crystal; symmetry; theory; result; measured
INaO6Sr2; P21/c, No. 14; HSE06; calculated electronic band gap 4.73 eV; -
FeGePt2; Fmmm, No. 69; r2SCAN; mean atomic volume 14.5 Å3/atom; -
GaLa4Pt; P21/m, No. 11; r2SCAN; calculated electronic band gap 0.00 eV; -
Ge3SbV12; Pmmm, No. 47; r2SCAN; net magnetization 0.06 μB per atom; -
C6H5NO7PbS; P-1, No. 2; r²SCAN+rVV10 shifted to the HSE06 gap; "refractive index at 589 nm in a direction 35° from the b axis 1.67; n(589 nm) at 45° from the a axis 1.98; refractive index at 589 nm at 19° to the c axis 2.52"; -
LaP3O9; Cc; r2SCAN; "energy above the ground-state hull 28 meV atom⁻¹; E_coh per atom 5.75 eV per atom; crystallographic density Dx 2.97 g/cm3"; LaP3O9 (amorphous): density 3.26 g/cm³ (melt-quenched glass)
Y3MgRh4; R-3m; r2SCAN; mean atomic volume 18.7 Å3/atom; -
BaO4Tm2; Pnma, No. 62; r2SCAN; "b-axis electron effective mass 0.35 m0; me* along c 0.90 m0; conduction-band effective mass along a 1.1 m0"; -
Ag2GeS3; P21/c, No. 14; r2SCAN; "electron density-of-states effective mass 0.21 m0; Nc at 300 K 2.5e+18 cm^-3; energy separation between the two lowest conduction bands 0.92 eV; hole effective mass mh* 2.1 m0; hole DOS effective mass 3.9 m0; valence band effective density of states Nv at 300 K 1.9e+20 cm^-3"; -
C22H26O6S; Amm2, No. 38; r²SCAN+rVV10; crystallographic density Dx 1.31 g/cm3; -
La3MgO; Cmmm; r²SCAN+rVV10; "interband imaginary permittivity ε″ at 3 eV 5.5; interband imaginary permittivity ε″ at 5 eV 3.9"; -
CuGaIrV; F-43m, No. 216; r2SCAN; "mean V Bader volume 9.5 Å3; mean Ir Bader volume 20.5 Å3; mean Cu Bader volume 11.7 Å3; mean Ga Bader volume 11.7 Å3"; -